Formula  Symmetry  Method  Result
PtRhY  Imma, orthorhombic  r2SCAN  nearest-neighbour Rh–Rh distance 2.67 Å; shortest Rh–Pt distance 2.68 Å; shortest Y–Pt distance 3.13 Å
PaBa2Na3Se6  C2/m, monoclinic  r2SCAN+rVV10  shortest Pa–Se distance 2.78 Å; shortest Na–Se distance 2.98 Å; shortest Ba–Se distance 3.20 Å
NiPbCs2Cl6  Fm-3m, cubic  r2SCAN+U+rVV10  shortest Ni–Cl distance 2.42 Å; shortest Pb–Cl distance 2.82 Å; shortest Cs–Cl distance 3.71 Å
Ni6Mg2N  Fm-3m, cubic  r2SCAN  shortest Ni–N distance 1.88 Å; shortest Mg–Ni distance 2.60 Å